gaseous IF5, name: iodine pentafluoride by G0W0@ωB97X-D3(BJ)//ωB97X-D3(BJ) -> binding energy of occupied level 1 (counted from the highest, with levels of like energy grouped) 13.3 eV, binding energy of occupied level 2 (counted from the highest, with levels of like energy grouped) 15.5 eV, binding energy of occupied level 3 (counted from the highest, with levels of like energy grouped) 15.6 eV, binding energy of occupied level 4 (counted from the highest, with levels of like energy grouped) 16.1 eV, binding energy of occupied level 5 (counted from the highest, with levels of like energy grouped) 16.6 eV, binding energy of occupied level 6 (counted from the highest, with levels of like energy grouped) 17.4 eV
gaseous RhF2Cl, name: chlorodifluororhodium by G0W0@ωB97X-D3(BJ)//ωB97X-D3(BJ) (remark: not checked against measurements) -> binding energy of occupied level 1 (counted from the highest, with levels of like energy grouped) 10.9 eV, binding energy of occupied level 2 (counted from the highest, with levels of like energy grouped) 11.2 eV, binding energy of occupied level 3 (counted from the highest, with levels of like energy grouped) 11.4 eV, binding energy of occupied level 4 (counted from the highest, with levels of like energy grouped) 11.6 eV, binding energy of occupied level 5 (counted from the highest, with levels of like energy grouped) 11.9 eV, binding energy of occupied level 6 (counted from the highest, with levels of like energy grouped) 12.0 eV
gaseous Zn(nBu), name: butylzinc by G0W0@ωB97X-D3(BJ)//ωB97X-D3(BJ) (remark: not checked against measurements) -> binding energy of occupied level 1 (counted from the highest, with levels of like energy grouped) 7.0 eV, binding energy of occupied level 2 (counted from the highest, with levels of like energy grouped) 9.5 eV, binding energy of occupied level 3 (counted from the highest, with levels of like energy grouped) 10.5 eV, binding energy of occupied level 4 (counted from the highest, with levels of like energy grouped) 11.8 eV, binding energy of occupied level 5 (counted from the highest, with levels of like energy grouped) 12.2 eV, binding energy of occupied level 6 (counted from the highest, with levels of like energy grouped) 13.4 eV
gaseous ReOF4, name: tetrafluorooxorhenium by G0W0@ωB97X-D3(BJ)//ωB97X-D3(BJ) (remark: not checked against measurements) -> binding energy of occupied level 1 (counted from the highest, with levels of like energy grouped) 10.9 eV, binding energy of occupied level 2 (counted from the highest, with levels of like energy grouped) 14.6 eV, binding energy of occupied level 3 (counted from the highest, with levels of like energy grouped) 15.0 eV, binding energy of occupied level 4 (counted from the highest, with levels of like energy grouped) 15.1 eV, binding energy of occupied level 5 (counted from the highest, with levels of like energy grouped) 15.5 eV, binding energy of occupied level 6 (counted from the highest, with levels of like energy grouped) 15.9 eV
gaseous HfCl(NMe2)2, name: chlorobis(dimethylamido)hafnium by G0W0@ωB97X-D3(BJ)//ωB97X-D3(BJ) (remark: not checked against measurements) -> binding energy of occupied level 1 (counted from the highest, with levels of like energy grouped) 6.2 eV, binding energy of occupied level 2 (counted from the highest, with levels of like energy grouped) 8.6 eV, binding energy of occupied level 3 (counted from the highest, with levels of like energy grouped) 8.9 eV, binding energy of occupied level 4 (counted from the highest, with levels of like energy grouped) 10.9 eV, binding energy of occupied level 5 (counted from the highest, with levels of like energy grouped) 11.4 eV, binding energy of occupied level 6 (counted from the highest, with levels of like energy grouped) 11.5 eV
gaseous Rh(Me-amd), name: (N,N'-dimethylacetamidinato)rhodium by G0W0@ωB97X-D3(BJ)//ωB97X-D3(BJ) (remark: not checked against measurements; a ground state's spin is unsure) -> binding energy of occupied level 1 (counted from the highest, with levels of like energy grouped) 6.5 eV, binding energy of occupied level 2 (counted from the highest, with levels of like energy grouped) 6.6 eV, binding energy of occupied level 3 (counted from the highest, with levels of like energy grouped) 6.9 eV, binding energy of occupied level 4 (counted from the highest, with levels of like energy grouped) 7.8 eV, binding energy of occupied level 5 (counted from the highest, with levels of like energy grouped) 8.1 eV, binding energy of occupied level 6 (counted from the highest, with levels of like energy grouped) 8.5 eV
gaseous LiMe, name: methyllithium by G0W0@ωB97X-D3(BJ)//ωB97X-D3(BJ) -> binding energy of occupied level 1 (counted from the highest, with levels of like energy grouped) 7.5 eV
gaseous MoH2Cl2, name: dichlorodihydridomolybdenum by G0W0@ωB97X-D3(BJ)//ωB97X-D3(BJ) (remark: not checked against measurements) -> binding energy of occupied level 1 (counted from the highest, with levels of like energy grouped) 9.2 eV, binding energy of occupied level 2 (counted from the highest, with levels of like energy grouped) 9.7 eV, binding energy of occupied level 3 (counted from the highest, with levels of like energy grouped) 12.1 eV, binding energy of occupied level 4 (counted from the highest, with levels of like energy grouped) 12.2 eV, binding energy of occupied level 5 (counted from the highest, with levels of like energy grouped) 12.3 eV, binding energy of occupied level 6 (counted from the highest, with levels of like energy grouped) 12.4 eV
gaseous HfCl2(OEt), name: dichloro(ethoxo)hafnium by G0W0@ωB97X-D3(BJ)//ωB97X-D3(BJ) (remark: not checked against measurements) -> binding energy of occupied level 1 (counted from the highest, with levels of like energy grouped) 7.3 eV, binding energy of occupied level 2 (counted from the highest, with levels of like energy grouped) 11.3 eV, binding energy of occupied level 3 (counted from the highest, with levels of like energy grouped) 11.6 eV, binding energy of occupied level 4 (counted from the highest, with levels of like energy grouped) 11.9 eV, binding energy of occupied level 5 (counted from the highest, with levels of like energy grouped) 11.9 eV, binding energy of occupied level 6 (counted from the highest, with levels of like energy grouped) 12.1 eV
gaseous SiMe2(SiH3), name: dimethyl(silyl)silicon by G0W0@ωB97X-D3(BJ)//ωB97X-D3(BJ) (remark: not checked against measurements) -> binding energy of occupied level 1 (counted from the highest, with levels of like energy grouped) 7.6 eV, binding energy of occupied level 2 (counted from the highest, with levels of like energy grouped) 10.1 eV, binding energy of occupied level 3 (counted from the highest, with levels of like energy grouped) 10.4 eV, binding energy of occupied level 4 (counted from the highest, with levels of like energy grouped) 11.3 eV, binding energy of occupied level 5 (counted from the highest, with levels of like energy grouped) 12.4 eV, binding energy of occupied level 6 (counted from the highest, with levels of like energy grouped) 14.1 eV
gaseous AlF(OH)2, name: fluorodihydroxoaluminium by G0W0@ωB97X-D3(BJ)//ωB97X-D3(BJ) -> binding energy of occupied level 1 (counted from the highest, with levels of like energy grouped) 12.5 eV
gaseous PCl2(NHMe), name: dichloro(methylamino)phosphine by G0W0@ωB97X-D3(BJ)//ωB97X-D3(BJ) -> binding energy of occupied level 1 (counted from the highest, with levels of like energy grouped) 10.0 eV, binding energy of occupied level 2 (counted from the highest, with levels of like energy grouped) 10.3 eV, binding energy of occupied level 3 (counted from the highest, with levels of like energy grouped) 11.3 eV, binding energy of occupied level 4 (counted from the highest, with levels of like energy grouped) 11.9 eV, binding energy of occupied level 5 (counted from the highest, with levels of like energy grouped) 12.2 eV, binding energy of occupied level 6 (counted from the highest, with levels of like energy grouped) 13.1 eV
gaseous NbF4(NEtMe), name: (ethylmethylamido)tetrafluoroniobium by G0W0@ωB97X-D3(BJ)//ωB97X-D3(BJ) (remark: not checked against measurements) -> binding energy of occupied level 1 (counted from the highest, with levels of like energy grouped) 10.3 eV, binding energy of occupied level 2 (counted from the highest, with levels of like energy grouped) 12.8 eV, binding energy of occupied level 3 (counted from the highest, with levels of like energy grouped) 13.6 eV, binding energy of occupied level 4 (counted from the highest, with levels of like energy grouped) 13.7 eV, binding energy of occupied level 5 (counted from the highest, with levels of like energy grouped) 14.1 eV, binding energy of occupied level 6 (counted from the highest, with levels of like energy grouped) 14.3 eV
gaseous CrBr, name: chromium monobromide by G0W0@ωB97X-D3(BJ)//ωB97X-D3(BJ) (remark: not checked against measurements) -> binding energy of occupied level 1 (counted from the highest, with levels of like energy grouped) 8.2 eV, binding energy of occupied level 2 (counted from the highest, with levels of like energy grouped) 8.5 eV, binding energy of occupied level 3 (counted from the highest, with levels of like energy grouped) 9.1 eV, binding energy of occupied level 4 (counted from the highest, with levels of like energy grouped) 9.6 eV, binding energy of occupied level 5 (counted from the highest, with levels of like energy grouped) 10.2 eV, binding energy of occupied level 6 (counted from the highest, with levels of like energy grouped) 10.5 eV
gaseous BeO, name: beryllium monoxide by G0W0@ωB97X-D3(BJ)//ωB97X-D3(BJ) -> binding energy of occupied level 1 (counted from the highest, with levels of like energy grouped) 10.1 eV
gaseous Ge(CH2Ph)Cl3, name: (benzyl)trichlorogermane by G0W0@ωB97X-D3(BJ)//ωB97X-D3(BJ) -> binding energy of occupied level 1 (counted from the highest, with levels of like energy grouped) 9.1 eV, binding energy of occupied level 2 (counted from the highest, with levels of like energy grouped) 9.5 eV, binding energy of occupied level 3 (counted from the highest, with levels of like energy grouped) 11.6 eV, binding energy of occupied level 4 (counted from the highest, with levels of like energy grouped) 11.8 eV, binding energy of occupied level 5 (counted from the highest, with levels of like energy grouped) 12.4 eV, binding energy of occupied level 6 (counted from the highest, with levels of like energy grouped) 12.5 eV
gaseous BHEt2, name: diethylborane by G0W0@ωB97X-D3(BJ)//ωB97X-D3(BJ) -> binding energy of occupied level 1 (counted from the highest, with levels of like energy grouped) 10.9 eV, binding energy of occupied level 2 (counted from the highest, with levels of like energy grouped) 11.2 eV, binding energy of occupied level 3 (counted from the highest, with levels of like energy grouped) 12.6 eV, binding energy of occupied level 4 (counted from the highest, with levels of like energy grouped) 13.0 eV, binding energy of occupied level 5 (counted from the highest, with levels of like energy grouped) 14.1 eV, binding energy of occupied level 6 (counted from the highest, with levels of like energy grouped) 15.0 eV
gaseous InMe2(SiMe3), name: dimethyl(trimethylsilyl)indium by G0W0@ωB97X-D3(BJ)//ωB97X-D3(BJ) -> binding energy of occupied level 1 (counted from the highest, with levels of like energy grouped) 8.3 eV
gaseous SbH3, name: antimony trihydride by G0W0@ωB97X-D3(BJ)//ωB97X-D3(BJ) -> binding energy of occupied level 1 (counted from the highest, with levels of like energy grouped) 9.9 eV
gaseous Mo(CO)(NH3), name: ammine(carbonyl)molybdenum by G0W0@ωB97X-D3(BJ)//ωB97X-D3(BJ) (remark: not checked against measurements) -> binding energy of occupied level 1 (counted from the highest, with levels of like energy grouped) 5.4 eV, binding energy of occupied level 2 (counted from the highest, with levels of like energy grouped) 6.5 eV, binding energy of occupied level 3 (counted from the highest, with levels of like energy grouped) 6.7 eV, binding energy of occupied level 4 (counted from the highest, with levels of like energy grouped) 7.1 eV, binding energy of occupied level 5 (counted from the highest, with levels of like energy grouped) 7.3 eV, binding energy of occupied level 6 (counted from the highest, with levels of like energy grouped) 12.5 eV
gaseous SnMe(NMe2), name: (dimethylamido)(methyl)tin by G0W0@ωB97X-D3(BJ)//ωB97X-D3(BJ) -> binding energy of occupied level 1 (counted from the highest, with levels of like energy grouped) 8.2 eV
gaseous CoOF, name: fluorooxocobalt by G0W0@ωB97X-D3(BJ)//ωB97X-D3(BJ) (remark: not checked against measurements) -> binding energy of occupied level 1 (counted from the highest, with levels of like energy grouped) 12.2 eV, binding energy of occupied level 2 (counted from the highest, with levels of like energy grouped) 12.2 eV, binding energy of occupied level 3 (counted from the highest, with levels of like energy grouped) 12.5 eV, binding energy of occupied level 4 (counted from the highest, with levels of like energy grouped) 12.9 eV, binding energy of occupied level 5 (counted from the highest, with levels of like energy grouped) 14.1 eV, binding energy of occupied level 6 (counted from the highest, with levels of like energy grouped) 14.2 eV
gaseous CoH(CO)2, name: dicarbonylhydridocobalt by G0W0@ωB97X-D3(BJ)//ωB97X-D3(BJ) (remark: not checked against measurements) -> binding energy of occupied level 1 (counted from the highest, with levels of like energy grouped) 8.5 eV, binding energy of occupied level 2 (counted from the highest, with levels of like energy grouped) 8.6 eV, binding energy of occupied level 3 (counted from the highest, with levels of like energy grouped) 8.8 eV, binding energy of occupied level 4 (counted from the highest, with levels of like energy grouped) 9.8 eV, binding energy of occupied level 5 (counted from the highest, with levels of like energy grouped) 10.1 eV, binding energy of occupied level 6 (counted from the highest, with levels of like energy grouped) 10.3 eV